DFT results

- clean strained-Ge (001) surface (2×1, +1.5% in-plane strain), reaction AsH3(g) → AsH2* + H* (dissociative adsorption) at the two atoms of one dimer (bare Ge and bare Ge), 2.64 nm² supercell: transition-state theory on HSE06-D3(BJ)//r2SCAN+rVV10 (remark: r2SCAN+rVV10 missed its lab check on barriers) log10 of the gas-surface reaction rate in s⁻¹ per free site at a reactant gas pressure of 1 Torr and 300 °C 3.8, log10 of the gas-surface reaction rate in s⁻¹ per free site at a reactant gas pressure of 1 Torr and 400 °C 3.6, log10 of the gas-surface reaction rate in s⁻¹ per free site at a reactant gas pressure of 1 Torr and 500 °C 3.4, log10 k (s⁻¹) for barrier crossing from the adsorbed state, 300 °C 6.4, log10 k (s⁻¹) for barrier crossing from the adsorbed state, 400 °C 7.3, log10 k (s⁻¹) for barrier crossing from the adsorbed state, 500 °C 8.0
- CsCl-type RuAl(110) / Si-terminated fluorite NiSi2(111) junction, listed from the bottom up, strained by up to 1.4%, each crystal's close-packed rows turned from the last one's by 9°: PBEsol (remark: the same calculation in r2SCAN missed its lab check; an idealized interface) adhesion energy of NiSi2 on RuAl 3.27 J m⁻²
- CoSi (P213), Sb on Co's site: PBEsol (remark: not checked against measurements; may not be converged with the cell's size) ΔEf relative to the most stable Sb site (Co-rich limit set by E_f = 0 for a native defect) 5.65 eV, ΔEf relative to the most stable Sb site (Si-rich limit set by E_f = 0 for a native defect) 1.58 eV, relative formation energy of Sb (most stable site = 0) at chemical potentials midway between the two limits 3.62 eV
- adsorbed NH3 on Si(111):F with every surface Si site bearing one F, non-dissociative adsorption, θ = 0.87 nm⁻²: rev-vdW-DF2//r2SCAN+rVV10 (remark: not checked against measurements; an idealized termination) adsorption energy, defined as E(adsorbate/surface) − E(surface) − E(free adsorbate) -0.37 eV
- non-crystalline Al2O3 with 7.2 surface OH groups per square nanometer, reaction [C6H4N3]* + Mo(CO)6 → [C6H4N3]Mo(CO)5* + CO at a full inhibitor layer of benzotriazole (bound by benzotriazole + OH* → C6H4N3* + H2O; 3.6 per nm²), supercell area 1.11 nm², p_gas = 10 Pa: transition-state theory on r2SCAN+rVV10 (remark: not checked against measurements; one patch of a glass that a learned potential made; the slab has a lower form; with estimated vibrations) activation energy for reaction out of the adsorbed state from the Arrhenius equation at 250 °C 1.78 eV, log10 of the attempt frequency for reaction from the adsorbed state in s⁻¹ at 250 °C 12.3, log10[k(250 °C)/s⁻¹] for the adsorbed precursor state reacting -4.9, lg(k_rev/s⁻¹), T = 250 °C 4.1, base-10 logarithm of the reactive sticking coefficient, 250 °C -16.6
- GeI4 in the solid state, molecular crystal, space group Pa-3, 8 formula units per primitive cell, hypothetical packing copied from the Si analogue: rev-vdW-DF2 (remark: the crystal's vibrations may need more k-points) wavenumber of the softest optical mode at Γ 14 1/cm
- ZrB2 (No. 191), dissolved Cu, rich limits from the elemental reference phases or the onset of spontaneous vacancy formation, neglecting secondary compound phases: RPBE on r2SCAN geometries (remark: not checked against measurements; may not be converged with the cell's size; this route is in doubt) Zr-rich equilibrium activation enthalpy of interstitial diffusion, with its most stable site as the zero of energy 8.06 eV, B-rich equilibrium activation enthalpy of interstitial diffusion, with its most stable site as the zero of energy 7.36 eV
- the gas-phase dissociation PtBr2(CO)2 → PtBr(CO)2 + Br: B2GP-PLYP-D3(BJ)//ωB97X-D3(BJ) (remark: not checked against measurements) 0 K bond dissociation energy 2.92 eV
- CsCl-type IrAl(110) / N-terminated rock-salt TiN(111) (7 atomic planes) / CsCl-type IrAl(110) junction, stacking sequence from the bottom, 6:10:6 surface-cell match, coherency strain at most 1.3%, relative azimuthal rotation of close-packed rows between neighbours 19° then 19°: PBEsol (remark: the same calculation in r2SCAN missed its lab check; an idealized interface) adhesion work between TiN and the top IrAl 2.42 J m⁻²
- HF attack on cluster-modeled low-k organosilicate (Si(OH)3-CH3) in water with Si-C bond rupture, with 3 extra explicit water molecules and 1 M etchant, via an associative route: ωB97M-V/C-PCM//B3LYP-D4 (remark: this method missed its lab check) largest free energy barrier at 25 °C measured from the reactants or any preceding minimum 165.1 kJ mol⁻¹, base-10 logarithm of the per-bond Eyring rate in s⁻¹ at 25 °C and an etchant concentration of 1 mol L⁻¹ -16.1
- interfacial Sn in the Mo(110)/SiO2(0001) coincidence interface (crystalline SiO2, α-quartz structure, O-terminated), interfacial solute density of one atom per 1.19 nm², 17:6 surface cells in coincidence at 4.7°, SiO2 side strained by -0.9% and -4.3%: r²SCAN (remark: this method missed its lab check; an idealized interface, with no sites tried inside the SiO2; the partner has distorted; the conductor would break within itself first; the fracture surfaces are metastable; the bare oxygen-rich face may have a lower form) free-surface minus interface segregation energy per solute atom (Rice-Wang, negative = embrittling), with the solute on the Mo fracture surface -3.26 eV, work of separation with solute minus that without, per area (solute on the Mo side of the fracture) -0.44 J m⁻²
- amorphous Si3N4 with 4.3 NH2 and 4.3 NH per nm², HfCl4 adsorbed on a full inhibitor layer of benzotriazole (bound by benzotriazole + NH2* → C6H4N3* + NH3; 3.4 per nm²), less one molecule per cell,, 1.16 nm² cell, gas at 10 Pa: transition-state theory on optB88-vdW//r2SCAN+rVV10 (remark: not checked against measurements; one patch of a glass that a learned potential made; the slab has a lower form; with estimated vibrations) log10(equilibrium coverage) of the molecularly adsorbed species at 250 °C, as a fraction of sites and with reactions neglected -1.3